Calculated properties

PET-OMAD-S (machine-learned potential) predicts that VTaSi4 (space group Amm2) has a lowest zone-center optical phonon frequency (negative if imaginary) of 125.2 cm⁻¹.
r²SCAN+D4 gives a two-dimensional crystal of ordered In0.5Ga0.5Te (remark: doubtful) a conduction band minimum below the vacuum level of 3.9 eV.
r²SCAN+rVV10 gives MoReS2Te2 (space group Pm) (remark: doubtful: the average over energy may be far from the value at the Fermi level itself, and can even change the other way) a near-Fermi-level density of states (DOS, window half-width ≈ 0.4 eV) of 0.195 states/eV per atom.
MS2 predicts that AuAgGa2 (space group Fm-3m) (remark: doubtful: it includes the strain energy of another functional's geometry) has a formation energy per atom of 0.0 eV/atom.
PBEsol gives ordered Ge0.5Si2.5N4 (space group I-4) an electron band mass of 0.64 m0.
MACE-MPA-0 (machine-learned potential) predicts that Nb3W2Si3 (space group P6_3/mcm) has a shear modulus (VRH average) of 89.04 GPa, a Hill-averaged Young's modulus of 236.6 GPa, a C11 of 388.8 GPa, a C12 of 187.4 GPa, a C13 of 120.6 GPa and a C33 of 436.7 GPa.
EAM (force field) predicts that PtPd2 (space group P-3m1) has a volume per atom of 15 Å3/atom.
PET-OMAD-S (machine-learned potential) predicts that ordered InAs0.25Sb0.75 (space group P-4m2) (at 3 GPa) (remark: without LO-TO splitting) has a highest phonon wavenumber at q = 0 (without LO–TO splitting) of 214 cm⁻¹.
PW91 predicts that a sheet of CdGeI4 (remark: doubtful: it includes the strain energy of another functional's geometry) has a formation energy per atom of -0.6 eV/atom.
RPBE gives ZrWMo2Si4 (space group Pmm2) a near-Fermi-level density of states (DOS, window half-width ≈ 0.2 eV) of 0.501 states/eV per atom.
PBE+D3(BJ) gives MoSSe (space group Cm) (-2.4% biaxial strain in the (100) plane) a volume per atom of 18 Å3/atom.
PET-MAD-S 1.6+D3(BJ) (machine-learned potential) predicts that SnPI (space group Cm) has a lowest zone-center optical phonon frequency (negative if imaginary) of 25.51 cm⁻¹.